First-principles data

With DFT (LDA), we obtain for a neutral Zn monovacancy in MgCd<sub>2</sub>ZnO<sub>4</sub> [Amm2] (32-atom cell, μ<sub>i</sub> = μ<sub>i</sub>(pure element)) (remark: doubtful: it includes the strain energy of another functional's geometry) a formation energy of 6.5 eV.
Calculations on Ti<sub>4</sub>HfCN<sub>4</sub> [R3m] with DFT (LDA) yield a density of states within about 0.4 eV of the Fermi level of 0.377 states/eV per atom.
Calculations on ordered W<sub>0.75</sub>Mo<sub>0.25</sub>O<sub>2</sub> [Imm2] with DFT-r2SCAN (remark: doubtful: it includes the strain energy of another functional's geometry) yield a formation energy of -2.1 eV per atom.
With PBE+D3(BJ), we obtain for In<sub>4</sub>Ga<sub>2</sub>Se<sub>5</sub>S [Cm] a volume of 27 Å³ per atom.
With r2SCAN+D3(BJ), we obtain for a Th<sub>2</sub>Cu(101) slab [I4/mcm] (11.1 Å thick film) (remark: doubtful: it includes the strain energy of another functional's geometry) a surface energy of 1.5 J/m².
Calculations on a sheet of W2MoS5Se [Cm] (1 layer) with PBE+D3(BJ) yield a formation energy of -0.8 eV per atom.
Calculations on the (001) surface of C49 TiSi2 [Cmcm] (5.4 Å film) with DFT-PBE yield a density of states within about 0.2 eV of the Fermi level of 0.517 states/eV per atom.
Calculations on YHfC<sub>4</sub> [Pmmm] with DFT-PBEsol yield a density of states within about 0.4 eV of the Fermi level of 0.200 states/eV per atom.
Calculations on a Na<sub>2</sub>ZnGeO<sub>4</sub>(110) slab [C222<sub>1</sub>] (10.9 Å thick film) with SevenNet-0 (machine-learned potential) yield a surface energy of 0.4 J/m².
With DFT-PBEsol, we obtain for TiAs [P63/mmc] a density of states within about 0.4 eV of the Fermi level of 0.539 states/eV per atom.
With DFT-r2SCAN, we obtain for a neutral P monovacancy in cubic silicon diphosphide (24-atom supercell) a density of states within about 0.4 eV of the Fermi level of 0.184 states/eV per atom.
With PBE+D3, we obtain for a (110)-oriented film of CuAl (ca. 10 Å thick, outermost aluminum exchanged for gold) a density of states within about 0.2 eV of the Fermi level of 0.319 states/eV per atom.
With DFT-HSE06, we obtain for SnGeSi4 [Imm2] a calculated smallest direct gap of 0.979 eV.
Calculations on N substituting for O (site 2 of 2) in Ni3TeO6 [R3] (1 in 24) with DFT-r2SCAN (remark: not the ground state; doubtful: it includes the strain energy of another functional's geometry) yield a substitution energy of 3.8 eV.
Calculations on sodium ferrite [C2/m] with DFT-PBE yield a calculated gap between filled and empty levels of 0.024 eV.
With MACE-MPA-0 (machine-learned potential), we obtain for a neutral O monovacancy (site 3 of 4) in BaSrRu<sub>2</sub>O<sub>6</sub> [Amm2] (30-atom cell, μ<sub>i</sub> = μ<sub>i</sub>(pure element)) a formation energy of 3.6 eV.
With rigid-ion Morse (force field), we obtain for a zirconium oxide(100) slab [C2/m] (19.0 Å thick film) a surface energy of 1.5 J/m². When ZrO2 (monoclinic, P21/c) is measured, the mean surface energy is 2.9 J/m² (surface enthalpy, hydrated surface, averaged over facets, calorimetry on nanoparticles).
With revPBE, we obtain for a neutral Ta vacancy (site 1 of 2) in Ta2WMoC4 [Amm2] (24-atom cell) a density of states within about 0.4 eV of the Fermi level of 0.422 states/eV per atom.
With MACE-MPA-0 (machine-learned potential), we obtain for an ordered Hf<sub>0.4</sub>Zr<sub>0.6</sub>N(100) slab [C2/m] (18.5 Å thick film) a surface energy of 2.5 J/m².
With DFT-PBE, we obtain for a (110)-oriented film of boron nitride (thickness t ≈ 9 Å) a lattice constant a of 2.564 Å, a lattice constant b of 3.626 Å, a mean distance to the nearest neighbour of 1.527 Å and a height between the outermost atoms of 7.686 Å.
With DFT-PBEsol, we obtain for a LiBaBi(11-20) slab [P-6m2] (12.1 Å thick film) an electron affinity of 2.9 eV.
Calculations on a (111)-oriented surface of potassium hexachloromolybdate(IV) [Fm-3m] (22.5 Å thick film) with revPBE yield a density of states within about 0.2 eV of the Fermi level of 0.597 states/eV per atom, a spin polarisation near the Fermi level of 100 % and a largest spin moment on one atom of 1.684 μB.
Calculations on a zinc-blende ZnO(110) slab (9.7 Å thick film) with DFT-PBEsol yield an electron affinity of 4.9 eV. Measurements on ZnO (P63mc) find an electron affinity of 4.3 eV (n-type).
With DFT-PBE, we obtain for Ir4Ni3PdGe3Si5 [Pm] (remark: doubtful: it includes the strain energy of another functional's geometry) an energy of mixing from Ir4Ni4Ge3Si5 and Ir4Pd4Ge3Si5 in the Pm structure of 4.586 meV/atom.
Calculations on ordered Zn<sub>0.75</sub>Cd<sub>0.25</sub>O [P-43m] with WC yield a longitudinal speed of sound in a polycrystal of 5.890 km/s, a transverse speed of sound in a polycrystal of 2.539 km/s and an elastic Debye temperature of 365.2 K.
With DFT-r2SCAN, we obtain for an A15 wolfram(111) slab (5.5 Å thick film) (remark: doubtful: it includes the strain energy of another functional's geometry) a surface energy of 3.8 J/m². In the lab, W (Im-3m) shows a mean surface energy of 2.8 J/m² (solid-vapor surface).
With DFT-PBE, we obtain for the (110) surface of zinc-blende HgSe [F-43m] (4.4 Å film) an electron affinity of 4.3 eV.
With DFT-PBEsol, we obtain for a zinc telluride(110) slab [F-43m] (13.1 Å thick film) an electron affinity of 3.5 eV. As measured, ZnTe (F-43m) has an electron affinity of 3.5 eV (300 K).
Calculations on ZrWC<sub>2</sub> [P-6m2] with DFT-PBEsol yield a bulk modulus of 309 GPa.
With HSEsol, we obtain for an AlGaMgO<sub>4</sub>(11-20) slab [R3m] (6.3 Å thick film) a calculated smallest direct gap of 4.048 eV.
Calculations on VTaO<sub>4</sub> [I4<sub>1</sub>md] with DFT-PBEsol yield a volume of 11 Å³ per atom.
Calculations on the (11-20) surface of hcp Re [P63/mmc] (9.6 Å film) with DFT-r2SCAN yield a density of states within about 0.2 eV of the Fermi level of 0.695 states/eV per atom.